Computed values

According to HSE06, a pair made of Ga on the As site and a Si substitutional on As in zinc-blende gallium(III) arsenide in F-43m, No. 216 (charge +1, spin 1, about Cs symmetry, nucleus: As with 4 Ga at 2.43 to 2.47 Å, 4.03 Å from the atom with the most spin, mean of 2 alike) (remark: the ground state is unsure; the isotropic part lacks core polarization; in a test radical the isotropic part was over 25% off the all-electron value) has a ⁷⁵As A-tensor principal value closest to zero of 2.45 MHz, an intermediate-magnitude principal value of the ⁷⁵As hyperfine tensor of 3.83 MHz and a ⁷⁵As hyperfine principal component A_zz (largest in magnitude) of 30.3 MHz.